Computed values

According to MEAM (force field), L12 VCo$_3$ ((001) plane strained biaxially by +0.8%) has an energy relative to the unstrained cell of 1.059 meV/atom and a mean in-plane stress, positive in tension of 1.881 GPa.
According to CHGNet 0.3.0 (machine-learned potential), KGaGeO$_4$ (I$\bar{4}$) (under uniaxial strain of -2% in the [110] direction) has an energy relative to the unstrained cell of 0.940 meV/atom and a uniaxial stress, positive in tension of -0.875 GPa.
According to PET-OMAD-S (machine-learned potential), SnCdSSe (P2/m) ((001) plane strained biaxially by -0.8%) has an energy relative to the unstrained cell of 0.756 meV/atom and a mean in-plane stress, positive in tension of -0.660 GPa.
According to EAM (force field), Ti4MoCu3 (P4/mmm) (-0.8% uniaxial strain along [100]) has an energy relative to the unstrained cell of 0.199 meV/atom and a uniaxial stress, positive in tension of -0.531 GPa.
According to PET-MAD-S 1.6 (machine-learned potential), the Au-Ag-In-Sn compound Au$_2$AgIn$_2$Sn (R3m) ((0001) plane strained biaxially by -1.2%) has an energy relative to the unstrained cell of 1.710 meV/atom and a mean in-plane stress, positive in tension of -0.993 GPa.
According to PET-OMat-S (machine-learned potential), the Ti-Co-Al compound Ti$_4$CoAl$_3$ (Cm) ((001) plane strained biaxially by -0.5%) has an energy relative to the unstrained cell of 0.367 meV/atom and a mean in-plane stress, positive in tension of -0.733 GPa.
According to PBEsol, the Ag-Cu compound Ag$_5$Cu$_3$ (Amm2) (under uniaxial strain of -1.6% in the [010] direction) (remark: doubtful) has an energy relative to the unstrained cell of 1.379 meV/atom.
According to MEAM (force field), the Co-Ni compound CoNi$_2$ (C2/m) (under uniaxial strain of -3% in the [010] direction) has an energy relative to the unstrained cell of 5.133 meV/atom and a uniaxial stress, positive in tension of -4.873 GPa.
According to SevenNet-l3i5 (machine-learned potential), TaPt2Pd (Pmmn) (+1.6% biaxial strain in the (001) plane, other dimensions held) has an energy relative to the unstrained cell of 13.45 meV/atom and a mean in-plane stress, positive in tension of 8.106 GPa.
At the r2SCAN+D3(BJ) level, C$_{28}$H$_{14}$Cl$_2$N$_4$ (P$\bar{1}$) (+2.25% biaxial strain in (001), no Poisson relaxation) shows an energy relative to the unstrained cell of 0.784 meV/atom and a mean in-plane stress, positive in tension of 0.483 GPa.
According to PET-OMat-S (machine-learned potential), rutile GeO$_2$ (under uniaxial strain of -0.5% in the [100] direction) has an energy relative to the unstrained cell of 0.086 meV/atom and a uniaxial stress, positive in tension of -0.738 GPa.
At the PET-OMat-S (machine-learned potential) level, the Hf-Fe compound HfFe$_5$ (F$\bar{4}$3m) ((001) plane strained biaxially by -2%) shows an energy relative to the unstrained cell of 8.125 meV/atom and a mean in-plane stress, positive in tension of -5.145 GPa.